DFT results

Crystal; Space group; System; Functional; Remark; Result
alpha-zirconium; P6₃/mmc, #194; -; LDA; -; "electronic density of states near the Fermi level (within about 0.2 eV) 1.032 states/eV per atom; Fermi velocity averaged over the Fermi surface 3.378 10⁵ m/s"
LiGaAs; P63/mmc; -; PBEsol; doubtful; electronic density of states near the Fermi level (within about 0.2 eV) 0.186 states/eV per atom
hexagonal ZrNbN₂; P6̄m2, #187; -; PBEsol; -; "electronic density of states near the Fermi level (within about 0.2 eV) 0.377 states/eV per atom; direction-averaged Drude plasma frequency 4.277 eV; Drude ħω_p (ab-plane component) 3.556 eV; Drude plasma energy ħω_p along the c axis 5.439 eV; direction-averaged ρλ 12.88 10⁻¹⁶ Ω m²; basal-plane ρλ 18.26 10⁻¹⁶ Ω m²"
tetragonal dihafnium silicide; I4/mcm, #140; using the Hf₂Ge cell parameters; PBEsol; -; "electronic density of states near the Fermi level (within about 0.2 eV) 0.442 states/eV per atom; direction-averaged Drude plasma frequency 3.616 eV; Drude ħω_p (ab-plane component) 2.815 eV; Drude plasma energy ħω_p along the c axis 4.837 eV; direction-averaged ρλ 18.15 10⁻¹⁶ Ω m²; basal-plane ρλ 27.46 10⁻¹⁶ Ω m²"
beta′-AuZn; -; -; LDA; -; "electronic density of states near the Fermi level (within about 0.2 eV) 0.227 states/eV per atom; Fermi velocity averaged over the Fermi surface 15.37 10⁵ m/s"
hexagonal Nb₂CSi; P6̄m2, #187; using the W₂CSi cell parameters; PBEsol; -; "electronic density of states near the Fermi level (within about 0.2 eV) 0.529 states/eV per atom; Fermi velocity averaged over the Fermi surface 2.953 10⁵ m/s; direction-averaged Drude plasma frequency 3.520 eV; Drude ħω_p (ab-plane component) 3.821 eV; Drude plasma energy ħω_p along the c axis 2.821 eV; direction-averaged ρλ 14.54 10⁻¹⁶ Ω m²"
cubic VHf₃N₄; Pm3̄m, #221; -; PBE; not the ground state; "electronic density of states near the Fermi level (within about 0.2 eV) 0.387 states/eV per atom; spin polarization near EF 25.25 %; highest spin moment of any atom 1.723 μ_B"
A15 GaNb₃; Pm3̄n, #223; -; r2SCAN; -; electronic density of states near the Fermi level (within about 0.2 eV) 1.417 states/eV per atom
CaAl2Si2; P-3m1; on the lattice of SrAl2Si2; PBEsol; -; "electronic density of states near the Fermi level (within about 0.2 eV) 0.127 states/eV per atom; direction-averaged Drude plasma frequency 1.722 eV; Drude plasma energy ħω_p along the c axis 1.027 eV; direction-averaged ρλ 81.50 10⁻¹⁶ Ω m²; basal-plane ρλ 63.44 10⁻¹⁶ Ω m²; c-axis resistivity–mean free path product 189.1 10⁻¹⁶ Ω m²"
tetragonal Ge₅C; I4̄m2, #119; -; PBE; -; electronic density of states near the Fermi level (within about 0.2 eV) 0.123 states/eV per atom
cubic PtCuAg; F4̄3m, #216; -; PBE; -; electronic density of states near the Fermi level (within about 0.2 eV) 0.338 states/eV per atom
trigonal Al₃Pt₂; P3̄m1, #164; -; LDA; -; electronic density of states near the Fermi level (within about 0.2 eV) 0.178 states/eV per atom
C54-titanium disilicide; -; +0.75% uniaxial deformation along [010]; PBE; -; "electronic density of states near the Fermi level (within about 0.2 eV) 0.375 states/eV per atom; strain energy 0.673 meV atom⁻¹; applied uniaxial stress (σ > 0 for tension) 2.220 GPa"
TiTaVC3; I4mm; -; PBEsol; -; "electronic density of states near the Fermi level (within about 0.2 eV) 0.434 states/eV per atom; Hill shear modulus 218.0 GPa; polycrystalline Young's modulus (Hill) 529.3 GPa; elastic constant C11 593.3 GPa; elastic constant C12 211.8 GPa; elastic constant C13 124.8 GPa"
L12 scandium trialuminide; -; -3% biaxial strain parallel to (110); revPBE; -; "electronic density of states near the Fermi level (within about 0.2 eV) 0.333 states/eV per atom; Fermi velocity averaged over the Fermi surface 6.850 10⁵ m/s; strain energy 20.07 meV atom⁻¹; average in-plane stress (σxx + σyy)/2 (tensile > 0) -6.594 GPa"
LaZn; Pm-3m; -1.5% biaxial strain in the (110) plane, other dimensions held; PBEsol; -; "electronic density of states near the Fermi level (within about 0.2 eV) 0.977 states/eV per atom; Fermi velocity averaged over the Fermi surface 4.587 10⁵ m/s; direction-averaged Drude plasma frequency 5.272 eV; direction-averaged ρλ 10.22 10⁻¹⁶ Ω m²; strain energy 4.585 meV atom⁻¹; average in-plane stress (σxx + σyy)/2 (tensile > 0) -2.074 GPa"